Simulation summary

Zn3Rh (space group No. 59) | r2SCAN | ΔH_f: -0.36 eV per atom